DFT results

VASP (PBEsol) with Borisov's relation predicts that Ag with 1% Ca, 200 nm grains and Σ5(100) twist boundaries has an activation energy for Ag diffusion at the annealed coverage of 0.810 eV and a ΔE (segregation) of -0.577 eV.
Our DFT code (PBE) with saddles gives polycrystalline Ag containing 0.08% Sn (grain size 40 nm, Σ5(310) boundaries) an activation energy for Ag diffusion at the annealed coverage of 0.327 eV, an intragranular solute content X_g of 0.075 at% and a ΔE (segregation) of -0.175 eV.
Our DFT code (PBE) with saddles predicts that polycrystalline Ag containing 0.17% Sn (grain size 25 nm, Σ5(310) boundaries) has an activation energy for Ag diffusion at the annealed coverage of 0.334 eV, an intragranular solute content X_g of 0.154 at% and a ΔE (segregation) of -0.175 eV.